Computed values

Cd3MnI8 (cadmium manganese iodide) (R-3m) / r2SCAN+U+rVV10 / mean spins with what they induce (Mn): 5 μB
CaRhO3 (P6322) / r²SCAN / mean spins with what they induce (Rh): 0.98 μB
Eu-Rh-Al compound Eu3Rh4Al12 (P63/mmc) / r2SCAN+U / mean spins with what they induce (Eu): 7.3 μB
KNaVSe3 (C2/c) / r2SCAN+rVV10 / mean spins with what they induce (V): 1 μB
Ca2MnTiO6 (P21/c) / r2SCAN+U / mean spins with what they induce (Mn): 3 μB
Cu2CoO3 (Pmmn) / r²SCAN / mean spins with what they induce (Cu): 0.69 μB / mean spins with what they induce (Co): 2.92 μB
CsCaFe2Cl8 (C2/m) / r²SCAN / mean spins with what they induce (Fe): 4.49 μB
La2ScIn2 (P4/mbm) / r²SCAN / mean spins with what they induce (Sc): 0.69 μB
RuNbO4 (ruthenium niobium oxide) (I41md) / r²SCAN / mean spins with what they induce (Ru): 1 μB
V-Au-Al compound V2AuAl (I4/mmm) / r²SCAN (remark: With all its spins parallel, the crystal lies 153 meV per spin above this order in r2SCAN, which is far less than in the model. So its spins don't follow the model, and none of these values can be relied on) / mean spins with what they induce (V): 1.68 μB
Mn(SO2)2(AsF6)2 (Fdd2) / r2SCAN+U / mean spins with what they induce (Mn): 5 μB
AgMn5Cl12 (silver manganese chloride) (C2/m) / r2SCAN+U+rVV10 / mean spins with what they induce (Ag): 1 μB
EuFe2P2 (europium iron phosphide) (I4/mmm) / r2SCAN+U / mean spins with what they induce (Eu): 7.05 μB / mean spins with what they induce (Fe): 2.27 μB
Ba2CuZnO4 (barium copper zinc oxide) (P4/mmm) / r²SCAN / mean spins with what they induce (Cu): 0.59 μB
RbRuO4 (I41/a) / r²SCAN / mean spins with what they induce (Ru): 0.96 μB
AlVO3 (aluminum vanadium oxide) (Pnma) / r2SCAN+U / mean spins with what they induce (V): 2 μB
Gd(TeO3)Br (Pnma) / r²SCAN / mean spins with what they induce (Gd): 7 μB
Ag2IrF6 (P42/mnm) / r²SCAN / mean spins with what they induce (Ir): 1 μB
Ba2CoSbO6 (I4/mmm) / r²SCAN / mean spins with what they induce (Co): 3.9 μB
Ca3RuN3 (calcium ruthenium nitride) (P63/m) / r²SCAN (remark: With all its spins parallel, the crystal lies 17 meV per spin above this order in r2SCAN, which is far more than in the model. So its spins don't follow the model, and none of these values can be relied on) / mean spins with what they induce (Ru): 1.49 μB
Sr2NiCoO6 (strontium nickel cobalt oxide) (I4/mmm) / r²SCAN / mean spins with what they induce (Co): 4.08 μB
Cs2RbCo2F7 (cesium rubidium cobalt fluoride) (Imm2) / r2SCAN+U / mean spins with what they induce (Co): 3 μB
VNiRhZn (P4mm) / r²SCAN / mean spins with what they induce (V): 2.02 μB
CaCoPoO5 (C2/c) / r2SCAN+U / mean spins with what they induce (Co): 3 μB